First-principles data

Within PET-MAD-S 1.6 (machine-learned potential), Ba1 H6 Te1 (C2) (remark: without LO-TO splitting) is found to have a top zone-centre optical mode of 1811 cm^-1.